Simulation summary

| Formula | Symmetry | System | Theory | Work function [eV] |
|---|---|---|---|---|
| Pd₅SnSe₂ | - | neutral vacant selenium site in a sheet, 32 atoms per supercell | r2SCAN meta-GGA | 5.1 |
| Y2Pd2Ga | P4/mbm | (100) surface, 11.2 Å film | HISS | 3.1 |